Simulation summary

Task: estimate the detailed balance with unit sticking on rev-vdW-DF2 result for CH3CH2CH2CH3 on the Al-terminated (10-11) surface of Ni2Al3 (remark: this method missed its lab check on binding energies).
Answer: log10 of the desorption rate constant in s⁻¹ (200 °C) 11.4, log10 of the desorption rate constant in s⁻¹ (300 °C) 12.0 and log10 of the desorption rate constant in s⁻¹ (400 °C) 12.3

Task: estimate the r2SCAN on HSE06 geometries result for the Sr_{Hf}-V_{O} complex in ordered Hf0.5Zr0.5O2 (space group Pc, no. 7) (polar orthorhombic phase, Hf and Zr in alternate (001) planes, charge -1, spin 1/2, on the O site with 2 Hf and 1 Zr at a mean 2.11 Å, about C1 symmetry, nucleus: O with 2 Hf at 2.03 to 2.23 Å and 1 Zr at 2.15 Å, 4.03 Å from the atom with the most spin).
Answer: quadrupole coupling eQVzz/h of ¹⁷O 1.50 MHz and net spin on the atom (in its Voronoi cell) 0.034 electrons

Q: What does DFT (r2SCAN) give for Ge_{Ta} in trigonal tantalum hemicarbide (space group P-3m1, no. 164)?
A: The Bader charge of Ge is -0.42 e, the magnetic moment of Ge is 0 μB, the relaxation volume is -0.4 Å³, the shortest Ge-C distance is 2.58 Å and the shortest Ge-Ta distance is 2.69 Å.

Q: What does BEEF-vdW on rev-vdW-DF2 geometries give for an ordered monolayer of the carboxylic acid C13H26O2 (R-COOH → RCOO* + H*, R = dodecyl, H* on a surface anion) on clean monoclinic ZrO2(001) (remark: this kind of calculation missed its lab check; at one density or more, includes a rearrangement of the surface)?
A: The packing density with the lowest energy per molecule (out of 2.48 and 3.73) is 2.48 molecules/nm².

Q: What does PBEsol ΔSCF on r2SCAN+rVV10 geometries give for a surface O atom (bonded to 5 La; 3.2 Å below the adsorbate-free surface's top heavy atom) beside the adsorbed product of the step O-H* + O-Hf(C5H5)(NMe2)2* → (O)2Hf(C5H5)(NMe2)* + HNMe2 (earlier: HfCp(NMe2)3 binds at O-H and loses NMe2 as HNMe2) on hydroxyl-covered hexagonal La2O3(0001) bearing 10.0 OH groups per square nanometer (coverage 0.83 per nm²) (remark: its lab check passed, but had no case like this; one of several forms of this termination; the surface is metastable, as it has a lower form; the product may have lower forms; a little less sure, as it converged slowly)?
A: The core-level O 1s binding energy (from the vacuum level of the adsorbate-free surface, calibrated to one measured line) is 531.95 eV.

Q: What does HSE06 ΔSCF on r2SCAN geometries give for a random atom in amorphous oxide of In and Ga in the atomic ratio 1:1 (defect-free) (remark: not checked against measurements; a learned potential made the glass)?
A: The core-level In 3d binding-energy shift (relative to its element's mean in the defect-free film, mean over 16 sites) is -0.11 eV, the core-level In 3d binding-energy shift (relative to its element's mean in the defect-free film, lowest of 16 sites) is -0.75 eV, the core-level In 3d binding-energy shift (relative to its element's mean in the defect-free film, highest of 16 sites) is 0.51 eV, the scatter (1σ) of the core-level In 3d binding-energy shift (over 16 sites) is 0.28 eV, the core-level In 3d binding-energy shift (relative to its element's mean in the defect-free film, mean over the 5 sites where it's bonded to 5 O) is 0.02 eV and the core-level In 3d binding-energy shift (relative to its element's mean in the defect-free film, mean over the 10 sites where it's bonded to 6 O) is -0.15 eV.

Task: estimate the ωB97M-V/SMD//B3LYP-D4 result for the intermediate in the aqueous cleavage of the Sn-O bond of Sn(OH)3-OSn(OH)3 (a cluster model of SnO2) by NH2OH (by its O) (3 further explicit waters, etchant at 1 mol/L, a path on which the metal first binds the new group; at this point: with the bond whole and a new group other than water on the metal).
Answer: Sn-O Wiberg bond order (bond to the leaving group) 0.41, intrinsic atomic orbital charge on the central Sn 1.94 e and intrinsic atomic orbital charge on the leaving O -0.86 e

Q: What does HSE06 on r2SCAN geometries give for an In atom (bonded to 5 O at 2.08 to 2.19 Å) in amorphous In-Ga oxide (In:Ga = 1:2) (defect-free, quenched sample 3) (remark: such values missed their lab check, which had only other elements; a learned potential made the glass)?
A: The quadrupole coupling C_Q of ¹¹⁵In is 217 MHz.

Q: What does TASK give for Mo at the Al site near the interface of a-Al2O3 on ML MoS2 (2.3 Å into the amorphous Al2O3 from interface 1, at a site bonded to 4 O) (remark: one site in one model; shallow levels aren't counted; includes a wider rearrangement of the stack)?
A: The stable charge with the Fermi level at the VBM of monolayer MoS2 is 3 e and the stable charge with the Fermi level at the CBM of monolayer MoS2 is 1 e.

Q: What does r2SCAN on HSE06 geometries give for the Sr_{Hf}-V_{O} complex in monoclinic hafnium oxide (charge +1, spin 1/2, on the O site with 3 Hf at a mean 2.08 Å, about C1 symmetry, nucleus: Hf with 7 O at 2.04 to 2.26 Å, 2.21 Å from the atom with the most spin) (remark: this charge is never the stable one)?
A: The net spin on the atom (in its Voronoi cell) is -0.009 electrons.

Task: estimate the r2SCAN+rVV10 result for monoclinic (P21/c) ZrO2 with S on 3.12% of the anion sites (stress-free, Zr32O62S2 cell) (remark: not checked against measurements).
Answer: energy relative to the polar Pca21 phase -43.4 meV per formula unit

Task: estimate the harmonic transition-state theory on optB88-vdW//rev-vdW-DF2 result for the reaction Ru(C2H5)Cp(CO)2* → Ru(CH3CH)Cp(CO)2* + H* on Ru(0001) precovered with 7.5 CO per nm² (1.59 nm² cell) (remark: the same calculation in rev-vdW-DF2 missed its lab check on clean surfaces' barriers; may be too fast, as any rise to the separated fragments isn't counted).
Answer: log10 of the forward rate constant in s⁻¹ (200 °C) 8.8, log10 of the forward rate constant in s⁻¹ (300 °C) 9.5, log10 of the forward rate constant in s⁻¹ (400 °C) 10.0 and log10 of the reaction probability per collision from the gas (300 °C, if the layer doesn't block it) 0.0

Task: estimate the DFT (r2SCAN) result for a Zn atom (bonded to 4 O; 3.60 Å from the defect) at an O vacancy holding two H (charge +2; as one H on metal and a hydroxyl; the missing O was bonded to 2 In and 2 Zn; nearest metals Zn at 2.2 Å, In at 2.2 Å, Zn at 2.3 Å, In at 2.6 Å and In at 2.9 Å) in amorphous oxide of In and Zn in the atomic ratio 2:1 (remark: such values missed their lab check; a learned potential made the glass; includes a lasting rearrangement of the glass).
Answer: quadrupole coupling C_Q of ⁶⁷Zn 7.4 MHz and field-gradient asymmetry η 0.60

Task: estimate the HISS result for Mg_{Sn} in rutile tin dioxide (space group P42/mnm, no. 136) (net spin 1 μB at charge -1 and 0 μB at charge -2) (remark: such values missed their lab check).
Answer: emission width at 0 K (electron capture at charge -1) 0.56 eV

Q: What does HSE06 on r2SCAN geometries give for an O atom (bonded to 1 Ga and 2 Zn; 2.88 Å from the defect) at interstitial H (charge -1; as H on metal; nearest metals Zn at 1.6 Å, Zn at 1.7 Å, Ga at 2.5 Å, Zn at 2.9 Å and Zn at 2.9 Å) in amorphous oxide of Ga and Zn in the atomic ratio 1:2 (remark: such values missed their lab check; a learned potential made the glass; usually not the lowest form at this charge; includes a lasting rearrangement of the glass)?
A: The quadrupole coupling C_Q of ¹⁷O is 4.86 MHz.

Task: estimate the r2SCAN+rVV10 on rev-vdW-DF2 geometries result for an ordered monolayer of the alkyne C8H6 (R-C≡CH → RCC* + ½ H2, R = phenyl) on bare Ni(111) surface (3.85 molecules per nm², 2 per cell) (remark: not checked against measurements; uncertain by about 0.2 μB).
Answer: change in the ferromagnetic slab's spin moment on coating -1.5 μB per molecule

Q: What does RPBE + transition-state theory with a kT/h prefactor give for Si dangling bond back-bonded to two Si and one O near the HfO2/Si(001) interface (0.4 Å into the Si from interface 1, the upper (001) face of Si against HfO2, total charge 0, reaction: Si-H + H′2 → Si-H′ + HH′) (remark: one path at one site in one model; the products have a lower arrangement; the same calculation in HSE06 missed its lab check)?
A: The log10 of the zero-point-corrected reverse rate per second (at 125 °C) is -10.1 and the log10 of the zero-point-corrected reverse rate per second (at 400 °C) is -0.4.

Task: estimate the DFT (PBEsol) result for Cu segregated to the Ir(111)/Ru(0001) coherent interface (one solute atom per 0.77 nm², matched at 1:1 surface cells, rotated by 0°, Ru strained by 0.5% and 0.5%) (remark: the same calculation in r2SCAN missed its lab check; an idealized interface, with no sites tried inside the Ru; the conductor would break within itself first).
Answer: Rice-Wang change in the work of separation per solute atom (negative if embrittling) (solute on the Ru fracture surface) -0.02 eV

Task: estimate the r2SCAN+rVV10 result for the band of the wag of NH2 bonded to Hf and Si (mixed with the twist of NH2 bonded to Hf and Si; the 2nd highest in wavenumber of 4 such; one mode per cell) at the reacting site after the step N-H* + HfBr4 → N-HfBr3* + HBr on β-Si3N4(0001) (NH2: 6.0 nm⁻², NH: 6.0 nm⁻²) (1.5 nm² cell) (remark: the product may have lower forms).
Answer: share of the named motion in the band 50 %

Q: What does r2SCAN ΔSCF on r2SCAN+rVV10 geometries give for a surface Ga atom (bonded to 3 N, and to N of the adsorbate; 0.1 Å below the adsorbate-free surface's top heavy atom) beside reacted NF3 (split into N2 (with N from the slab, on Ga) and 3 × F (on Ga)) on clean (10-10)-oriented GaN surface (coverage 1.01 per nm²) (remark: its lab check passed, but had no case like this; other products may be lower)?
A: The core-level Ga 2p3/2 binding-energy shift (relative to the substrate's own line) is 1.19 eV, the initial-state part of the Ga 2p3/2 shift (relative to the substrate's own line) is 1.01 eV and the final-state (screening) part of the Ga 2p3/2 shift (relative to the substrate's own line) is 0.18 eV.

Q: What does PBEsol on r2SCAN geometries give for Nb on Al's site in NiAl (space group Pm-3m) (remark: not checked against measurements)?
A: The solution energy (against bulk Nb and bulk Al) is 1.51 eV.

Task: estimate the DLPNO-CCSD(T)/CBS//B3LYP-D4 plus ωB97M-V/SMD solvation result for the aqueous etch step in which water breaks the Si-H bond of SiH2(SiH3)-H (cluster model for silicon) with the aid of NH3 (3 further explicit waters, etchant at 1 mol/L, associative path) (remark: this method missed its lab check).
Answer: Gibbs energy of the reactant complex relative to the separated reactants (25 °C) 31.6 kJ/mol, Gibbs energy of the first transition state relative to the separated reactants (Si-O forms and H transfer, 25 °C) 89.9 kJ/mol, Gibbs energy of the intermediate relative to the separated reactants (adduct, 25 °C) 83.8 kJ/mol, Gibbs energy of the second transition state relative to the separated reactants (Si-N forms, Si-H breaks and H transfer, 25 °C) 104.1 kJ/mol and Gibbs energy of the product complex relative to the separated reactants (25 °C) -24.2 kJ/mol

Q: What does r2SCAN ΔSCF on HSE06 geometries give for a Hf atom (bonded to 6 O at 2.11 to 2.23 Å and 1 F at 2.11 Å; bonded to the added F; 5.2 Å into the amorphous HfO2 from the interface) at an O vacancy with added F (charge +1; 5.5 Å into the amorphous HfO2 from the interface) in a stack of amorphous HfO2 on amorphous In2O3 (remark: atoms' shifts narrowly missed their lab check; one small model of the interface; the frozen core made Hf's shifts 21% too large in test molecules)?
A: The core-level Hf 4f binding-energy shift (relative to the mean line inside the amorphous HfO2 without the defect) is 0.72 eV.

Q: What does r2SCAN+rVV10 + harmonic transition-state theory on rescaled rev-vdW-DF2 geometries and vibrations give for inward F diffusion at Rh(100) (1.7 F atoms/nm², from its most stable site on the surface to that 2.15 to 4.3 Å deep) (remark: not checked against measurements; the saddle leads to a state with a displaced host atom)?
A: The log10 of the rate constant in s⁻¹ (200 °C) is -45.7, the log10 of the rate constant in s⁻¹ (300 °C) is -35.6 and the log10 of the rate constant in s⁻¹ (400 °C) is -28.5.

Task: estimate the r2SCAN+rVV10 on rescaled r2SCAN geometries result for I_{i} in tetragonal dititanium nitride (space group P42/mnm, no. 136) (most stable site, I next to 8 Ti and 3 N, host Ti/N displaced off the lattice sites, I taken from HI with release of H2) (remark: not checked against measurements; the lowest interstitial has a host atom off its site, which may take a high barrier to reach; in the undisturbed crystal it would dissolve less, bind to vacancies more strongly and perhaps move faster; the small cell strains the interstitial, raising its energy).
Answer: solution energy (without zero-point energy) 6.65 eV and solution energy (with zero-point energy from r2SCAN) 6.68 eV

Q: What does rev-vdW-DF2 give for the band of the O-H stretch of weakly hydrogen-bonded OH bonded to Si (one mode per cell) at the reacting site after the step O-SiMe3* + SiH2Cl2 → O-SiH2Cl* + SiMe3Cl (earlier: SiMe3(NMe2) binds at O-H and loses NMe2 as HNMe2) on low-cristobalite SiO2(101) (single-silanol coverage: 4.9 nm⁻²) (1.6 nm² cell) (remark: such values missed their lab check in r2SCAN+rVV10; the product may have lower forms)?
A: The harmonic wavenumber is 3612 cm-1.

Q: What does rev-vdW-DF2 give for an ordered monolayer of the thiol C11H24OS (R-SH → RS* + ½ H2, R = 11-hydroxyundecyl) on bare Ir(111) surface (3.93 molecules per nm², 1 per cell) (remark: this kind of calculation missed its lab check; such changes were mostly too negative)?
A: The change in work function on coating is -2.22 eV.

Task: estimate the PBEsol ΔSCF on r2SCAN+rVV10 geometries result for a B atom (bonded to 3 F, and to O of the surface) of intact adsorbed BF3 on bare anatase TiO2(101) (coverage 0.86 per nm²) (remark: not checked against measurements).
Answer: core-level B 1s binding-energy shift (relative to B bonded to 3 F in gaseous BF3) -3.83 eV

Q: What does r2SCAN with HSE06 band edges give for B_{O} in tetragonal zinc orthostannate (space group P4122, no. 91) (on the 8d site with 2 Zn + 2 Sn neighbours at a mean 2.11 Å, in the growth that favours it most, with chemical potentials relative to the elements of -2.44 eV for B and -2.81 eV for O) (remark: a lower state may be missing; an unsure finite-size correction; not checked against measurements)?
A: The formation energy with Fermi level at valence band top (charge +5) is -6.58 eV.

Task: estimate the one-shot HSE06 on r2SCAN+rVV10 orbitals and geometries result for a free-standing (001) slab of monoclinic (P21/c) ZrO2 with 6 cation layers (2×1 cell, bare, doped with 2 Dy for Zr and 1 O vacancy per 54 Å² cell, dopants in the second cation layer) (remark: the same calculation in r2SCAN+rVV10 missed its lab check; includes a lasting rearrangement of the host; includes the doped film's leaving its phase with the dopants in the middle).
Answer: segregation energy from the film's middle (negative if favorable) -0.311 eV per Dy

Task: estimate the hybrid DFT (HSE06) result for Zn on Hf's site in HfSiO4 (space group I41/amd) (net spin 2 μB at charge +2 and 1 μB at charge +1) (remark: the same atoms are lower as another defect).
Answer: mass-weighted displacement ΔQ between the charge states (+2/+1) 2.91 amu^½ Å and largest displacement of an atom between the charge states (+2/+1) 0.21 Å

Q: What does LAK on r2SCAN geometries give for Ti-substituted GaN (P63mc, Ga-site dopant fraction 6.25%, dopant concentration 2.7×10²¹ cm⁻³) (periodic array of neutral dopants, at the undoped r2SCAN lattice, site symmetry m, no spin-orbit coupling) (remark: not checked against measurements; another form is close in energy, and other methods may prefer it; dopant states pin the Fermi level, so the carrier count is an estimate)?
A: The mean energy of the second-lowest majority-spin Ti d level in the conduction band (above the valence band edge) is 4.65 eV, the bottom of the second-lowest majority-spin Ti d level in the conduction band (above the valence band edge) is 3.80 eV, the top of the second-lowest majority-spin Ti d level in the conduction band (above the valence band edge) is 5.97 eV, the filling of the second-lowest majority-spin Ti d level in the conduction band is 0.0 % and the share on Ti of the second-lowest majority-spin Ti d level in the conduction band is 65 %.